Calculated properties

[vdW-DF-cx] RhBiSb (P21/c): volume per atom = 23 Å³ per atom